Simulation summary

| Crystal | Case | Theory | Remark | Result |
|---|---|---|---|---|
| H-covered diamond(111) | reaction H* + H* → H2(g) (recombinative desorption) at two neighbouring top atoms (C-H and C-H), 0.88 nm² cell | r²SCAN+rVV10 | its k-points omit Γ, so the gap may be too wide | lowest unoccupied energy level of the product slab with respect to vacuum, without any gaseous by-product -1.90 eV |
| (110) surface of silicon with every outermost atom terminated by a single hydrogen atom | etch step (*Si)(*SiH)2SiH + HF(g) + HF(g) → (*Si)(*SiH)2SiF + HF(g) + H2(g) (HF replacing H, with a second HF as the proton's relay), cell area 1.25 nm² | HSE06-D3(BJ)//r²SCAN+rVV10 | its k-points omit Γ, so the gap may be too wide | vacuum-aligned lowest unoccupied level of the product slab, free of gaseous products -3.18 eV |
| (2×1) phase of H-capped Si(001) | reaction GeH3SiH3(g) + H* → SiH3* + GeH4(g) (exchange with a surface group; the two bonds swap partners) at a surface Ge atom next to Ge, cell area 2.36 nm² | HSE06-D3(BJ)//r²SCAN+rVV10 | its k-points omit Γ, so the gap may be too wide | lowest unoccupied energy level of the product slab with respect to vacuum, without any gaseous by-product -3.19 eV |
| germanium (100) surface in the 2×1 reconstruction with one hydrogen atom at each end of every dimer | etch step (*Ge)2(*GeH)GeF + HF(g) + HF(g) → (*Ge)2GeF2 + *GeH2 + HF(g) (HF breaking the Ge-Ge dimer bond, with a second HF as the proton's relay), cell area 1.28 nm² | HSE06-D3(BJ)//r²SCAN+rVV10 | its k-points omit Γ, so the gap may be too wide | vacuum-aligned lowest unoccupied level of the product slab, free of gaseous products -3.62 eV |
| H-covered AlN(0001)-2×2 with N adatoms | reaction H* + H* → H2(g) (recombinative desorption) at an adatom and the nearest rest atom (N-H and Al-H), 1.00 nm² cell | r²SCAN+rVV10 | its k-points omit Γ, so the gap may be too wide | lowest unoccupied energy level of the product slab with respect to vacuum, without any gaseous by-product -2.73 eV |
| α-cristobalite SiO2(101) surface with 4.9 single silanol groups/nm² | reaction O-AlEt2* + NH2 → O-AlEt(CH2CH2)* + NH3 (hydrogen abstraction by a radical; following O-H* + AlEt3 → O-AlEt2* + C2H6; the grafted Al is bonded to one O and one OH of the surface), cell area 1.63 nm² | HSE06-D3(BJ)//r²SCAN+rVV10 | - | lowest unoccupied energy level of the product slab with respect to vacuum, without any gaseous by-product -1.44 eV |